{"formula": "NbMoN", "sg": "P4/nmm", "case": "spin-orbit: if heavy", "xc": "DFT-r2SCAN", "phonon-limited resistivity along the most conductive direction at 300 K [μΩ-cm]": 10.02, "maximum-to-minimum directional resistivity ratio": 4.97, "r2SCAN Ziman electron-phonon resistivity at 77 K, SOC-corrected where applicable [μΩ-cm]": 1.54, "temperature coefficient of the phonon-limited resistivity at 300 K (r2SCAN, with any spin-orbit correction) [% per K]": 0.396, "Drude relaxation time at 300 K (r2SCAN, with any spin-orbit correction) [fs]": 11.4, "unscreened plasma frequency (r2SCAN, spin-orbit corrected where applicable) [eV]": 5.61}
{"formula": "Be₃Al₂Si₆O₁₈", "sg": "P6/mcc", "case": "temperature: 300", "measured": "thermal conductivity 0.0431 W/(cm K) (beryl, single crystal, in the basal plane, 318.6 K, aquamarine variety)", "xc": "DFT-r2SCAN", "κ_L along the highest-κ direction at 300 K (r2SCAN, BTE) [W m-1 K-1]": 20.05, "direction-averaged phonon thermal conductivity of the isotopically pure crystal at 300 K from the Boltzmann transport equation with r2SCAN [W m-1 K-1]": 16.64, "proportion of heat-carrying phonon scattering due to four-phonon interactions in an r2SCAN BTE calculation at 300 K [%]": 5.7, "r2SCAN BTE mean free path Λ_50 at 50% thermal conductivity accumulation at 300 K [nm]": 146.3, "κ_L along a at 300 K (BTE, r2SCAN) [W m-1 K-1]": 14.68, "b-axis lattice thermal conductivity at 300 K from the Boltzmann transport equation with r2SCAN [W m-1 K-1]": 14.68}
{"formula": "Ba₆Gd₂Mo₃O₁₈", "sg": "R-3", "xc": "DFT-HSE06", "theoretical lowest direct bandgap [eV]": 3.38}
{"formula": "GaHfNbO₆", "sg": "I-4", "xc": "DFT-HSE06", "mean atomic volume [A^3/atom]": 11.4}
{"formula": "Ta3N", "sg": "R-3c", "xc": "DFT-r2SCAN", "ΔH_f [eV atom⁻¹]": -0.72}
{"formula": "PbSn₂PoTe₂", "sg": "P3m1", "xc": "r2SCAN+rVV10", "mean atomic volume [A^3/atom]": 33.4}
{"formula": "CaHf₃C₂N₂", "sg": "R-3m", "xc": "DFT-HSE06", "theoretical electronic band gap [eV]": 0.00}
{"formula": "CuW₂N₃", "sg": "P-6m2", "xc": "DFT-r2SCAN", "magnetic moment [μB/atom]": 0.00}
{"formula": "Be₇C₂N₂", "sg": "P-4m2", "xc": "DFT-HSE06", "magnetic moment [μB/atom]": 0.00}
{"formula": "MnIr₃Al₂", "sg": "P-3m1", "xc": "DFT-r2SCAN", "calculated density [g cm⁻³]": 13.93, "formation energy with respect to competing phases [meV per atom]": -2, "cohesive energy [eV atom⁻¹]": 6.16, "density of states at the Fermi energy [per eV per atom]": 0.23}
{"formula": "Li₃Mg₂Pt₃CdBi₃", "sg": "I-4m2", "xc": "DFT-r2SCAN", "theoretical electronic band gap [eV]": 0.00}
{"formula": "(3-1-24) Ga₃GeAs₃ surface", "sg": "R3", "xc": "DFT-r2SCAN", "surface energy per unit area [J/m²]": 0.78}
{"formula": "HfZr₂N", "sg": "Cmc2₁", "xc": "DFT-r2SCAN", "magnetic moment [μB/atom]": 0.00}
{"formula": "Hf3C", "sg": "Immm", "case": "(105) surface", "xc": "r2SCAN+rVV10", "surface energy per unit area [J/m²]": 2.27}
{"formula": "(101) Cs₂MgHfO₄ surface", "sg": "I-4", "xc": "DFT-r2SCAN", "remark": "perhaps lowered by a distortion", "surface energy per unit area [J/m²]": 0.60}
{"formula": "La2Gd2Cu2TiO10", "sg": "P21/c", "xc": "r2SCAN+U", "calculated density [g cm⁻³]": 7.19, "formation energy with respect to competing phases [meV per atom]": 8}
{"formula": "Zn₂NCl", "sg": "Pna2₁", "xc": "DFT-r2SCAN", "optical dielectric constant": 4.34, "lowest Γ-point optical vibrational wavenumber [cm-1]": -8, "maximum phonon frequency ω_max at Γ (with NAC) [cm-1]": 765}
{"formula": "CuCrS2", "sg": "P63mc", "xc": "r2SCAN+DMFT at 600 K with no U on the anions, paramagnetic, at long wavelengths", "zero-frequency electronic refractive index n(0) within DMFT": 3.73}
{"formula": "rutile SnO₂", "case": "temperature: 300", "measured": "thermal conductivity 51.4 W/(m K) (tetragonal, single crystal, along c, 298 K, laser flash)", "xc": "DFT-r2SCAN", "c-axis phonon thermal conductivity κ_ph at T = 300 K (Boltzmann transport equation, r²SCAN meta-GGA) [W m-1 K-1]": 59.87}
{"formula": "Hg(IO₃)₂", "sg": "Pca2₁", "xc": "r2SCAN+rVV10", "shear elastic modulus [GPa]": 20, "modulus of elasticity [GPa]": 52}
{"formula": "ZnO", "sg": "P6₃mc", "xc": "DFT-r2SCAN", "mean atomic volume [A^3/atom]": 11.8}
{"formula": "Cu2Te", "sg": "C2/m", "xc": "DFT-r2SCAN", "mean atomic volume [A^3/atom]": 19.7}
{"formula": "Zr₃O₃N₂", "sg": "Cmcm", "xc": "DFT-r2SCAN", "ΔH_f [eV atom⁻¹]": -2.90}
{"formula": "AlTi₃Mo₂N₃", "sg": "P4/mmm", "xc": "DFT-r2SCAN", "ΔH_f [eV atom⁻¹]": -1.20}
{"formula": "TiZn3Si", "sg": "P4/nmm", "case": "spin-orbit: if heavy", "xc": "phonons alone in r2SCAN, at 300 K", "phonon-limited electrical resistivity at 300 K (r2SCAN, including any spin-orbit correction) [μΩ-cm]": 25.75, "electron MFP at 300 K (r²SCAN, incl. SOC correction if any) [nm]": 7.1}
{"formula": "Co₂C", "sg": "Pnnm", "measured": "formation enthalpy 16.8 kJ/mol (298 K)", "xc": "DFT-r2SCAN", "ΔH_f [eV atom⁻¹]": 0.25}
{"formula": "(111) AuCu3-type YSn₃ surface", "sg": "Pm-3m", "xc": "DFT-r2SCAN", "E_vac − E_F [eV]": 3.94}
{"formula": "Cu₃ZnMnS₅", "sg": "R3m", "xc": "DFT-r2SCAN", "mean atomic volume [A^3/atom]": 18.4}
{"formula": "ThOs₄As₁₀P₂", "sg": "C2/m", "xc": "DFT-PBEsol", "B_0 [GPa]": 156}
{"formula": "Mg4CdSb10", "sg": "I41", "case": "temperature: 600, bands: hse06, carriers: holes, doping: 19", "xc": "perturbation theory (r2SCAN)", "clamped-ion permittivity ε_∞ used for AMSET transport calculations": 14.3}
{"formula": "ZnSb2", "sg": "Pna21", "case": "temperature: 600, bands: hse06, carriers: electrons, doping: 19", "xc": "AMSET without the carriers' screening of phonons (r2SCAN's bands fitted to HSE06's, with spin-orbit coupling)", "Fröhlich scattering rate for electrons in the pristine material at 600 K [per ps]": 13.3, "Seebeck coefficient calculated with AMSET at 600 K and an electron concentration of 10¹⁹ cm⁻³ [μV K⁻¹]": -384}
{"formula": "Sb12SiO20", "sg": "I23", "case": "(100) surface", "xc": "DFT-r2SCAN", "remark": "perhaps lowered by a distortion", "surface energy per unit area [J/m²]": 0.38}